First-principles data

Calculations on cleavage along a (111) plane doped with Fe at Cu sites in Cu (space group Fm-3m) (1 Fe per 4 primitive in-plane unit cells (planar density 4.52 × 10¹⁴ cm⁻²), electrically neutral cell, fracture plane between layers initially 2.06 Å apart) with RPBE on rescaled r2SCAN geometries (remark: not checked against measurements) yield a change in the work of rigid separation from the pure host value, per iron atom of 0.17 eV, a rigid-block cohesive strength estimated at the separation of maximum traction in r2SCAN of 18.0 GPa and a relative change in maximum cleavage stress with respect to the pristine crystal, estimated at the separation where the r²SCAN traction peaks of 4.1 %.